Calculated properties

Q: What does HSE give for Hf_Nb in lithium niobate (#6) (substitution level 1/6)?
A: The calculated electronic gap between occupied and empty levels is 2.353 eV, the net spin magnetization integrated over the cell is 1 Bohr magnetons and the max. atomic spin moment m_s is 0.753 Bohr magnetons.